{"formula": "Nb4MnTe8", "sg": "#194", "xc": "r2SCAN+rVV10", "mean Bader charge (Mn) [e]": 0.95, "mean Bader charge (Nb) [e]": 1.13, "mean Bader charge (Te) [e]": -0.69}
{"formula": "InZn2Ni8", "sg": "#12", "xc": "r²SCAN", "mean Bader charge (Ni) [e]": -0.13, "mean Bader charge (Zn) [e]": 0.27, "mean Bader charge (In) [e]": 0.51}
{"formula": "Mg4IrPdIn2", "sg": "P-6m2", "xc": "r²SCAN", "mean Bader charge (Mg) [e]": 1.50, "mean Bader charge (Ir) [e]": -3.24, "mean Bader charge (Pd) [e]": -2.40, "mean Bader charge (In) [e]": -0.18}
{"formula": "SrFe3C4O12", "sg": "#146", "xc": "r2SCAN+U", "mean Bader charge (Sr) [e]": 1.68, "mean Bader charge (Fe) [e]": 1.57, "mean Bader charge (C) [e]": 2.38, "mean Bader charge (O) [e]": -1.32}